Simulation summary

W in Im3̄m, no. 229, ordered Si-for-W substitution (1 per 16 W sites), charge-neutral W₁₅Si cell with Pm-3m symmetry, uniaxial tensile loading along [100], all other stress components relaxed to zero; r2SCAN meta-GGA; smallest tungsten–tungsten separation at maximum stress between atoms that were neighbours at zero strain 2.78 Å; length of the longest original W–W bond at the stress maximum 3.60 Å; shortest W–Si bond length at peak stress among bonds present in the unstrained crystal 2.78 Å; largest separation of initially neighbouring tungsten and silicon atoms at the highest stress reached 3.59 Å
V_O with added H near the a-HfO₂/a-SiO₂ interface, 2.7 Å deep in a-HfO₂, measured from interface 1; HSE06 hybrid DFT (remark: one site in one model; a metastable level; includes a wider rearrangement of the stack; this method missed its lab check); ε(0/-1) − E_VBM, a-HfO₂ 4.34 eV
surface dissociation step CH₃NHCH₂* + * → CH₃NHCH* + H* on Co/Si-terminated CoSi₂(110); harmonic transition-state theory on rev-vdW-DF2 (remark: this method missed its lab check on barriers; the barrier may be too low, as DFT didn't follow the whole path); log10 of the rate constant of the forward reaction in s⁻¹ at 200 °C 2.5; log10 of the rate constant of the forward reaction in s⁻¹ at 300 °C 4.4; log10 of the rate constant of the forward reaction in s⁻¹ at 400 °C 5.7; base-10 logarithm of the per-site reverse rate constant in s⁻¹ at 300 °C and unit coverages 6.3
RuAl in Pm-3m, Ni on Al's site at the top of the slip by [001] on (110); RPBE on r2SCAN geometries (remark: not checked against measurements; the reference site may not be converged; this method finds another magnetic state; the straight path's top, though a path that relaxes sideways is lower); segregation energy on the site near the fault that is lowest in r2SCAN but not in this method, negative if bound 0.002 eV
intermediate of the Si(OSiH₃)F₂-OSiH₃ + F⁻ reaction (Si–O cleavage, aqueous, SiO₂ cluster model), no further explicit waters, etchant at 1 mol/L, associative path; at this point: adduct; B3LYP-D4/C-PCM; Si–O distance to the leaving group 1.661 Å
amorphous-phase As₂Se₃, reaction Se-Se + HF → Se-F + H-Se of one molecule with one Se-Se bond, at one 2.35 Å bond picked for a low transition state, for a low product and as typical, with the attacked Se bonded to 1 Se and 1 As, and the leaving Se to 1 Se and 1 As at an angle of 101° to the bond; transition-state theory on r2SCAN+rVV10 (remark: not checked against measurements; a learned potential made the glass; other bonds change too; may be several orders of magnitude too high; the highest of 2 saddles; the attacked bond doesn't fully break; no tunnelling or back reaction); log₁₀ of the elementary-step rate constant in s⁻¹ once the molecule has reached the bond, at 25 °C -19.2; log10 of the reaction rate per bond in s⁻¹ at 25 °C, in equilibrium with the gas at 1 bar -21.0
adsorbed atomic W on Si/W-terminated WSi₂(103) (C11b phase), ideal truncation of the bulk crystal; DFT (PBEsol) (remark: the same calculation in r2SCAN missed its lab check on pure metals' adatoms; its lowest form is W on Si's site plus Si adatom; this ideal face wouldn't be stable in equilibrium); migration energy along [010] 0.48 eV; hopping barrier along [010] measured from the deepest metastable state on the hop path 0.35 eV; energy difference ΔE (saddle point minus unreconstructed defect) for the [010] migration path 0.08 eV
Si dangling bond (backed by three C) with added O near the interface of nitrided SiO2 on the polar faces of 4H-SiC, 0.7 Å into the 4H-SiC from interface 1 (4H-SiC Si face (0001), SiO₂ nitrided); HISS (remark: one site in one model; a metastable level in HSE06; a lower structure may be missing; the passivant also bonds to other atoms; a nearby site is lower; a lower state of another sort isn't counted; the same calculation in HSE06 missed its lab check); E(+1/0) − EV in terms of the 4H-SiC valence band edge 0.11 eV